Computed values

Crystal & Symmetry & Functional & ΔEf [eV per atom] \\
\hline
Cs3CmSb2O6 & P-3m1 & r2SCAN meta-GGA & -2.07 \\
Zr3Co2Ru & P4/mmm & r2SCAN meta-GGA & -0.45 \\
LaPtSi & P-6m2 & r2SCAN meta-GGA & -1.22 \\
RbCuI2Br6 & P-1 & r²SCAN+rVV10 & -0.50 \\
Zr6MnFe5 & Immm & r2SCAN meta-GGA & -0.03 \\
C10H18O6 & P21/c & r²SCAN+rVV10 & -0.47 \\
Ca2Ni4ZnP3 & P-4m2 & r2SCAN meta-GGA & -0.79 \\
Cs3ReO5 & Cmcm & r2SCAN meta-GGA & -1.98 \\